HSE06 predicts that the (001) surface of ScTiP in P4/nmm (14.1 Å film) (remark: doubtful: it includes the strain energy of another functional's geometry) has a surface energy of 1.26 J/m².

HSE03 gives chromium diphosphide(100) surface in #12 (7.1 Å thick layer) (remark: doubtful: it includes the strain energy of another functional's geometry) a surface energy of 1.68 J/m².